r²SCAN+U gives Ca$_5$Cr$_3$O$_{13}$ (P1) an elastic stiffness C24 of -1.0 GPa, an elastic stiffness C25 of -1.9 GPa, an elastic stiffness C26 of -1.6 GPa, an elastic stiffness C34 of 3.3 GPa, an elastic stiffness C35 of 0.2 GPa and an elastic stiffness C36 of 1.3 GPa.

r²SCAN predicts that Y$_2$NiSi (P2$_1$/m) has an elastic stiffness C44 of 51.6 GPa, an elastic stiffness C55 of 33.8 GPa, an elastic stiffness C66 of 63.2 GPa, an elastic stiffness C15 of -2.1 GPa, an elastic stiffness C25 of -4.8 GPa and an elastic stiffness C35 of -5.2 GPa.

r²SCAN gives Cs$_2$KPdF$_6$ (I4/mmm) an elastic stiffness C11 of 61.5 GPa, an elastic stiffness C12 of 37.1 GPa, an elastic stiffness C13 of 17.9 GPa, an elastic stiffness C33 of 77.8 GPa, an elastic stiffness C44 of 12.6 GPa and an elastic stiffness C66 of 27.0 GPa.

r²SCAN predicts that Ni$_8$GeSi$_7$ (P$\bar{1}$) has an elastic stiffness C44 of 125 GPa, an elastic stiffness C55 of 124 GPa, an elastic stiffness C66 of 80.4 GPa, an elastic stiffness C14 of -0.3 GPa, an elastic stiffness C15 of 0.2 GPa and an elastic stiffness C16 of 20.0 GPa.

r²SCAN+rVV10 gives La$_8$Ir$_3$PtTe$_4$ (R$\bar{3}$m) an elastic stiffness C11 of 106 GPa, an elastic stiffness C12 of 43.8 GPa, an elastic stiffness C13 of 51.2 GPa, an elastic stiffness C33 of 109 GPa, an elastic stiffness C44 of 29.4 GPa and an elastic stiffness C14 of -9.4 GPa.

r²SCAN+rVV10 predicts that C$_2$H$_5$N$_4$Cl (P2$_1$) has an elastic stiffness C11 of 22.2 GPa, an elastic stiffness C12 of 17.1 GPa, an elastic stiffness C13 of 10.7 GPa, an elastic stiffness C22 of 32.4 GPa, an elastic stiffness C23 of 8.9 GPa and an elastic stiffness C33 of 17.9 GPa.

r²SCAN predicts that Mg2Ag3In (P-3m1) has an elastic stiffness C11 of 139 GPa, an elastic stiffness C12 of 52.8 GPa, an elastic stiffness C13 of 39.1 GPa, an elastic stiffness C33 of 151 GPa, an elastic stiffness C44 of 25.8 GPa and an elastic stiffness C14 of -22.5 GPa.

r²SCAN gives Ba$_4$CaInAl$_5$ (P$\bar{6}$m2) an elastic stiffness C11 of 59.9 GPa, an elastic stiffness C12 of 9.0 GPa, an elastic stiffness C13 of 18.0 GPa, an elastic stiffness C33 of 62.6 GPa and an elastic stiffness C44 of 13.2 GPa.

r²SCAN+rVV10 gives La$_4$MnSe$_7$ (Cm) an elastic stiffness C11 of 86.6 GPa, an elastic stiffness C12 of 41.9 GPa, an elastic stiffness C13 of 47.4 GPa, an elastic stiffness C22 of 115 GPa, an elastic stiffness C23 of 37.5 GPa and an elastic stiffness C33 of 70.6 GPa.

r²SCAN+rVV10 predicts that Ba2CuAs2 (C2/m) has an elastic stiffness C44 of 32.3 GPa, an elastic stiffness C55 of 36.8 GPa, an elastic stiffness C66 of 23.7 GPa, an elastic stiffness C15 of -4.0 GPa, an elastic stiffness C25 of 3.1 GPa and an elastic stiffness C35 of 0.7 GPa.

r²SCAN predicts that La$_3$Si$_2$O$_8$F (C2/c) has an elastic stiffness C11 of 133 GPa, an elastic stiffness C12 of 78.4 GPa, an elastic stiffness C13 of 87.8 GPa, an elastic stiffness C22 of 210 GPa, an elastic stiffness C23 of 96.8 GPa and an elastic stiffness C33 of 194 GPa.

r²SCAN gives LiCa$_3$SbO$_6$ (R$\bar{3}$c) an elastic stiffness C11 of 167 GPa, an elastic stiffness C12 of 83.0 GPa, an elastic stiffness C13 of 44.2 GPa, an elastic stiffness C33 of 218 GPa, an elastic stiffness C44 of 61.7 GPa and an elastic stiffness C14 of 2.7 GPa.

r²SCAN gives AuSnAs2 (C2/m) an elastic stiffness C11 of 204 GPa, an elastic stiffness C12 of 28.7 GPa, an elastic stiffness C13 of 41.1 GPa, an elastic stiffness C22 of 111 GPa, an elastic stiffness C23 of 54.1 GPa and an elastic stiffness C33 of 73.3 GPa.

r²SCAN+U predicts that Na-ordered gamma-NaCo2O4 has an elastic stiffness C44 of 21.7 GPa, an elastic stiffness C55 of 103 GPa and an elastic stiffness C66 of 15.5 GPa.

r²SCAN gives Zr$_2$PtCu (P2$_1$/m) an elastic stiffness C44 of 77.6 GPa, an elastic stiffness C55 of 28.6 GPa, an elastic stiffness C66 of 83.6 GPa, an elastic stiffness C15 of 37.2 GPa, an elastic stiffness C25 of -10.5 GPa and an elastic stiffness C35 of -8.2 GPa.

r²SCAN+rVV10 predicts that C$_7$H$_6$ClN$_5$Zn (Cc) has an elastic stiffness C46 of -3.4 GPa.

r²SCAN gives Ba$_4$SrSn$_5$O$_{15}$ (R$\bar{3}$m) an elastic stiffness C11 of 297 GPa, an elastic stiffness C12 of 91.7 GPa, an elastic stiffness C13 of 92.0 GPa, an elastic stiffness C33 of 296 GPa, an elastic stiffness C44 of 102 GPa and an elastic stiffness C14 of -0.9 GPa.

r²SCAN predicts that Ba4Nb2TeO12 (R3m) has an elastic stiffness C11 of 217 GPa, an elastic stiffness C12 of 75.2 GPa, an elastic stiffness C13 of 60.0 GPa, an elastic stiffness C33 of 166 GPa, an elastic stiffness C44 of 47.4 GPa and an elastic stiffness C14 of 18.1 GPa.

r²SCAN gives Dy$_3$SbO$_3$ (C2/m) an elastic stiffness C44 of 44.5 GPa, an elastic stiffness C55 of 53.4 GPa, an elastic stiffness C66 of 50.1 GPa, an elastic stiffness C15 of 6.5 GPa, an elastic stiffness C25 of 3.9 GPa and an elastic stiffness C35 of -8.7 GPa.

r²SCAN predicts that Sc$_2$RuSnC (P4/mmm) has an elastic stiffness C11 of 231 GPa, an elastic stiffness C12 of 47.2 GPa, an elastic stiffness C13 of 89.6 GPa, an elastic stiffness C33 of 358 GPa, an elastic stiffness C44 of 57.5 GPa and an elastic stiffness C66 of 40.6 GPa.

r²SCAN+rVV10 gives Sr$_8$AuP$_5$ (I$\bar{4}$) an elastic stiffness C16 of -3.8 GPa.

r²SCAN+U gives Sr$_6$Co$_3$FeO$_{12}$ (C2) (remark: elastically unstable) an elastic stiffness C11 of 189 GPa, an elastic stiffness C12 of 64.4 GPa, an elastic stiffness C13 of 88.2 GPa, an elastic stiffness C22 of 219 GPa, an elastic stiffness C23 of 66.9 GPa and an elastic stiffness C33 of 206 GPa.

r²SCAN+U gives CoFe(PO$_4$)$_2$ (P1) an elastic stiffness C44 of 46.4 GPa, an elastic stiffness C55 of 38.7 GPa, an elastic stiffness C66 of 49.2 GPa, an elastic stiffness C14 of 7.2 GPa, an elastic stiffness C15 of -1.8 GPa and an elastic stiffness C16 of -3.3 GPa.

r²SCAN predicts that Ag$_4$In$_2$Al (Cm) has an elastic stiffness C46 of 7.3 GPa.

r²SCAN gives Y2RuB10 (Pbam) an elastic stiffness C11 of 348 GPa, an elastic stiffness C12 of 175 GPa, an elastic stiffness C13 of 46.1 GPa, an elastic stiffness C22 of 347 GPa, an elastic stiffness C23 of 47.0 GPa and an elastic stiffness C33 of 446 GPa.

r²SCAN gives InGa$_2$N$_3$ (Cc) an elastic stiffness C11 of 322 GPa, an elastic stiffness C12 of 118 GPa, an elastic stiffness C13 of 86.4 GPa, an elastic stiffness C22 of 323 GPa, an elastic stiffness C23 of 89.8 GPa and an elastic stiffness C33 of 338 GPa.

r²SCAN gives ScPd$_6$Bi (P4/mmm) an elastic stiffness C11 of 214 GPa, an elastic stiffness C12 of 124 GPa, an elastic stiffness C13 of 121 GPa, an elastic stiffness C33 of 204 GPa, an elastic stiffness C44 of 66.8 GPa and an elastic stiffness C66 of 69.6 GPa.

r²SCAN gives Pb2CdUO6 (P21/c) an elastic stiffness C44 of 43.2 GPa, an elastic stiffness C55 of 36.0 GPa, an elastic stiffness C66 of 32.2 GPa, an elastic stiffness C15 of 14.3 GPa, an elastic stiffness C25 of 11.1 GPa and an elastic stiffness C35 of 15.3 GPa.

r²SCAN gives Zr$_2$Ni$_2$GaBi (I$\bar{4}$2d) an elastic stiffness C11 of 238 GPa, an elastic stiffness C12 of 73.0 GPa, an elastic stiffness C13 of 70.7 GPa, an elastic stiffness C33 of 235 GPa, an elastic stiffness C44 of 68.9 GPa and an elastic stiffness C66 of 69.9 GPa.

r²SCAN+U predicts that Sr$_2$VO$_4$ (Pna2$_1$) has an elastic stiffness C11 of 135 GPa, an elastic stiffness C12 of 28.3 GPa, an elastic stiffness C13 of 51.6 GPa, an elastic stiffness C22 of 121 GPa, an elastic stiffness C23 of 64.5 GPa and an elastic stiffness C33 of 168 GPa.

r²SCAN predicts that AgPdO$_2$ (C2/m) has an elastic stiffness C11 of 270 GPa, an elastic stiffness C12 of 89.9 GPa, an elastic stiffness C13 of 96.1 GPa, an elastic stiffness C22 of 215 GPa, an elastic stiffness C23 of 44.0 GPa and an elastic stiffness C33 of 97.7 GPa.

r²SCAN+rVV10 predicts that SnBS3 (P21/c) has an elastic stiffness C46 of 3.7 GPa.